diamond (carbon), complex of a substitutional oxygen impurity and a substitutional oxygen impurity (O_{C}–O_{C}), most stable geometry for each charge state / DD-r2SCAN / Ω_rel for q = +2 with EF at the valence-band maximum: 2.7 Å3 / relaxation volume (charge state +2, electron reservoir at the CBM): 4.4 Å3 / rate of change of the formation energy with equibiaxial tensile strain in (001), charge +2, Fermi level at the top of the valence band: -141 meV/% / rate of change of the formation energy with uniaxial-stress tensile strain along [110], q = +2, Fermi energy at the valence band edge, lowest value over orientations: -170 meV/% / strain coefficient of the formation energy (tension positive) for uniaxial loading along [110] with free lateral relaxation, most positive over orientations, charge +2, Fermi level at EV: 30 meV/%